{"compound": "amorphous form of InGaZnO4", "system": "O atom (neighbours Ga at 1.85 Å (which has 4 O), In at 2.05 Å (5 O), Zn at 2.09 Å (5 O); 2.68 Å from the defect) at an O vacancy (charge +2; the missing O was bonded to 1 In, 1 Ga and 1 Zn; nearest metals Ga at 2.3 Å, In at 2.5 Å, Zn at 2.7 Å, Ga at 2.7 Å and Ga at 3.2 Å)", "method": "r²SCAN", "remark": "not checked against measurements; a learned potential made the glass; without the cell's charged background, about 0.2 eV higher per unit of positive charge; with the core hole its sign may differ", "initial-state O 1s core-level shift (CLS) from the mean O binding energy in the defect-free film [eV]": 0.30, "ΔE_B(O 1s, initial state) with respect to the same site in the defect-free cell [eV]": 0.65}